Computed values

## Al0.375Ga0.625N/Al0.0625Ga0.9375N interface, coherently strained to (0001)-oriented AlN
HSE06 + SOC results
conduction band lineup (Al0.0625Ga0.9375N measured from Al0.375Ga0.625N): -0.373 eV
computed energy gap of Al0.375Ga0.625N: 4.133 eV
computed energy gap of Al0.0625Ga0.9375N: 3.453 eV

## Nb5Sb4 in contact with c-BN(001)
r2SCAN with HSE06 band edges results
remark: this method failed its lab check
Schottky barrier height for electrons: 3.18 eV
Schottky barrier height for holes: 2.60 eV

## Mo dopant on the interfacial Co site of the CoSi2(001)/Si0.5Ge0.5(001) contact, 0.81×10¹⁴ per cm²
r2SCAN results
remark: an idealized interface; this method failed its lab check
ΔφBn, doped minus clean interface: -0.04 eV

## Li(110) bonded to BaO-terminated BaZrO3(001)
r2SCAN+rVV10 with HSE06 band edges results
Schottky barrier height for electrons: 0.70 eV